Simulation summary

Pd<sub>4</sub>La<sub>3</sub>As<sub>4</sub> (space group Immm, orthorhombic) by r2SCAN => γ (most stable face and termination) 0.74 J m-2, WF of the most easily formed facet in its most stable termination 4.00 eV
Al<sub>3</sub>AgAs<sub>2</sub>Te<sub>2</sub>(114) (space group P-4m2, tetragonal) by r²SCAN+rVV10 => ionisation potential from a semi-local functional 4.98 eV, electron affinity at the semilocal level 3.86 eV
Ga<sub>2</sub>Co<sub>5</sub>Fe (space group P4/mmm, tetragonal) by r2SCAN => shear elastic modulus 97 GPa, modulus of elasticity in tension 248 GPa
In<sub>3</sub>Rh<sub>4</sub>Sc(211) (space group Im-3m, cubic) by r2SCAN => vacuum work function 4.4 eV
moganite (SiO2) (space group C2/c), (20-1) surface by r2SCAN => IP 8.4 eV [measured: SiO2 (amorphous): ionisation energy = 9.4 eV]
TbTeI (space group Pmmn) by rev-vdW-DF2 (remark: 4f moments left out) => net spin moment 0.0 μB/atom
SnHg<sub>2</sub>Er (space group P4/mmm, tetragonal) by r²SCAN+rVV10 => density 12.37 g/cm3, E<sub>hull</sub> (compound itself excluded from the hull) -6 meV per atom, electronic DOS g(E<sub>F</sub>) 0.34 per eV per atom
TiHfSe<sub>4</sub>(100) (space group P2/m, monoclinic) by optB86b-vdW => surface energy γ 0.2 J m-2
Cu<sub>2</sub>SiTe<sub>2</sub>Se (space group Imm2, orthorhombic) by r²SCAN+rVV10 => shear elastic modulus 28 GPa, modulus of elasticity in tension 73 GPa
TaTi<sub>4</sub>C<sub>4</sub> (space group I4/m, tetragonal), interstitial H atom (H<sub>i</sub>) by r2SCAN (remark: in a cell of 18 atoms) => E<sub>b</sub> of one added H atom 0.60 eV, change in cell volume induced by one extra hydrogen atom -0.1 Å³
Al<sub>3</sub>InN<sub>4</sub> (space group Cm, monoclinic) by DD-RSH-CAM with spin-orbit coupling => calculated E<sub>gap</sub> 4.1 eV
B27 CuY(012) by r2SCAN => vacuum work function 3.2 eV